compound	space group	method	remark	orbital moment of the most magnetic element [Bohr magnetons]
tetragonal In1 Mn2 Ti1	P4/mmm, no. 123	DFT (PBEsol)	doubtful	0.014